- a free-standing (010) film of 6 cation layers cut from polar orthorhombic (Pca21) ZrO2, polar axis c, with 1 × (O replaced by 2 Cl) on each face per 27 Å² cell: HSE06 on r2SCAN+rVV10 geometries (remark: not checked against measurements) specific surface energy (mean of both faces, relative to the crystal and free HCl and H2O at 0 K) 0.92 J m-2, relative energy (references: monoclinic P21/c bulk, free HCl and free H₂O, 0 K) 319.6 meV per cation, E_rel of the parent crystal (reference: bulk monoclinic P21/c) 62.7 meV per cation, energy of the exchange reaction between the bare film and HCl, evolving H₂O, per O replaced by 2 Cl (negative if exothermic) -1.379 eV, size of the vacuum-level shift from one face to the other 0.00 eV, IE shift vs. bare film (from bulk E_v, avg. of both faces) 1.28 eV
- T-phase (P42/nmc) Hf₀.₅Zr₀.₅O₂ (101) film with 5 layers of metal ions and vacuum on both sides, Miller indices referred to a 3.6 × 3.6 × 5.2 Å cell, alternating Hf and Zr planes, 1 HCl adsorbed per 45 Å² cell on each surface: r2SCAN on r2SCAN+rVV10 geometries (remark: not checked against measurements) specific surface energy (mean of both faces, relative to the crystal and free HCl at 0 K) 0.56 J m-2, relative energy (references: bulk monoclinic P21/c and free HCl, 0 K) 271.7 meV per cation, E_rel of the parent crystal (reference: bulk monoclinic P21/c) 114.1 meV per cation, binding energy per adsorbed HCl relative to the pristine film (negative for favorable binding) -2.015 eV
- substrate-free HfO₂ film with a thickness of 10 cation layers, cut parallel to the (110) plane of the polar Pca21 crystal, polar axis along c, clean surfaces: PBEsol on r2SCAN+rVV10 geometries (remark: not checked against measurements) specific surface energy (mean of both faces) 1.69 J m-2, total energy relative to the bulk m-phase (P21/c) 443.7 meV per cation, E_rel of the parent crystal (reference: bulk monoclinic P21/c) 60.0 meV per cation, size of the vacuum-level shift from one face to the other 0.01 eV